First-principles data

1. TiSTe, ultrathin sheet, +0.75% uniaxial strain in its plane, at right angles to a shortest lattice vector: DFT-PBE density of states N(E) averaged over approximately EF ± 0.2 eV 0.289 states/eV per atom
2. CdZn2O3 [P63mc]: DFT-r2SCAN polycrystalline shear modulus in the Voigt-Reuss-Hill approximation 28.90 GPa, VRH Young's modulus 80.66 GPa, elastic stiffness c11 165.3 GPa, elastic stiffness c12 103.2 GPa, elastic stiffness c13 103.7 GPa
3. PtRh₅B₆ [R32], -0.5% biaxial strain in the (0001) plane: DFT-PBEsol (remark: doubtful) density of states N(E) averaged over approximately EF ± 0.4 eV 0.236 states/eV per atom
4. MnSe [P6₃/mmc]: DFT (LDA) (remark: not the ground state; doubtful) lowest zone-center optical phonon frequency (negative if imaginary) 142.1 cm-1